## orthorhombic Hg2SeTe(100) surface [Pmn21, #31], thickness t = 9.0 Å
r2SCAN meta-GGA results
mean NN distance: 2.657 Å
film thickness measured between the outermost atomic centers: 7.491 Å
shortest interatomic distance: 2.594 Å

## cubic Sc6Al2O [Fm-3m, #225], C(O) center, 1-in-4 replacement
BEEF-vdW results
remark: doubtful: it includes the strain energy of another functional's geometry
energy of substitution: 4.2 eV

## Ag2Sn [I4/mmm], (100) surface, 7.3 Å film
HISS+SOC results
remark: doubtful: it includes the strain energy of another functional's geometry
surface energy σ: 0.7 J m-2

## tetragonal Ca2MgCu3As4 [P-4m2, #115], Au(Cu) center (4-fold site), 1-in-12 replacement
AM05 results
remark: doubtful: it includes the strain energy of another functional's geometry
energy of substitution: -0.3 eV